Computed values

## orthorhombic CsEuScF7 (cesium europium scandium fluoride) (space group Cmcm, No. 63)
the free ion's multiplets results
effective magnetic moment of the free f ion at 300 K: 3.1 Bohr magnetons